DFT results

1. InAl2P2As in No. 119, under uniaxial strain of -2.4% in the [110] direction: r2SCAN meta-GGA mean lateral strain ε_lat 0.831 %
2. MgCd3SeTe3 in P3m1, -1.5% uniaxial strain along [11-20]: HSE06 hybrid DFT mean lateral strain ε_lat 0.491 %
3. Rh5Ni in No. 123, under uniaxial strain of +1% in the [001] direction: r2SCAN meta-GGA mean lateral strain ε_lat -0.327 %
4. rhombohedral LaGaO3 in R-3c, -2% uniaxial strain along [0001]: r2SCAN meta-GGA mean lateral strain ε_lat 0.482 %